DFT results

formula & space group & method & magnetization M [Bohr magnetons per atom] \\
\hline
Pt₂Te₃ & No. 166 & rev-vdW-DF2 & 0.00 \\
SrHPO₄ & No. 2 & HSE06 hybrid DFT & 0.00 \\
V₂Sc₂C₃ & No. 12 & r2SCAN meta-GGA & 0.00 \\
GaAg₅Si₂O₈ & No. 81 & r2SCAN meta-GGA & 0.00 \\
InZnSbTe & No. 31 & r2SCAN+rVV10 & 0.00 \\
TiMgBiLaO₆ & No. 146 & r2SCAN meta-GGA & 0.00 \\
Y2HfO4F2 & P-3m1 & r2SCAN+rVV10 & 0.00 \\
Be₃Cu₂Ni₄Si₃ & No. 164 & r2SCAN meta-GGA & 0.00 \\
Cu₂SiSe₃ & No. 44 & r2SCAN meta-GGA & 0.00 \\
MnPb₂O₄ & No. 135 & r2SCAN meta-GGA & 0.00 \\
CuCs₂P & No. 63 & r2SCAN+rVV10 & 0.00 \\
Ti10O19 & P-1 & r2SCAN meta-GGA & 0.02 \\
CsK2Sc9Te12 & P-31m & r2SCAN+rVV10 & 0.00 \\
Mg2CdH6 & P42/mnm & HSEsol & 0.00 \\
CuPt₂ & No. 62 & r2SCAN+rVV10 & 0.00 \\
Sr3Al2O6 & I4/mmm & r2SCAN meta-GGA & 0.00 \\